First-principles data

Q: What does r2SCAN give for the Vac$_{\mathrm{Ge}}$[0] defect (site 2 of 5) in Ge$_{15}$Si in Fmm2 (simulation box of 32 atoms)?
A: The average outward displacement of the defect's nearest neighbors is -0.257 angstrom and the maximum atomic displacement in the host lattice is 0.276 angstrom.

Q: What does rev-vdW-DF2 give for Br$_{6}$Cu$_{2}$Ru in R-3?
A: The formation energy per atom is -0.53 eV per atom.